DFT results

crystal & space group & case & method & volume per atom [Å^3/atom] \\
\hline
ZrTiO4 & Cmmm & +2% uniaxial strain along [100] & vdW-DF & 12.3 \\